First-principles data

| Compound | Symmetry | System | Theory | Remark | Isotropic part of the ¹³⁹La hyperfine tensor [MHz] | Lanthanum-139 axial hyperfine parameter b (with A∥ = a + 2b) [MHz] |
|---|---|---|---|---|---|---|
| hexagonal La$_{2}$O$_{3}$ | P$\bar{3}$m1, trigonal | La vacancy neighboring La-site Hf, charge -3, spin 1/2, about C1 symmetry, nucleus: La with 7 O at 2.32 to 2.90 Å, 3.75 Å from the atom with the most spin | HSE06 | not fully relaxed; probably depends on the cell's size; the isotropic part lacks core polarization | 35.0 | 4.93 |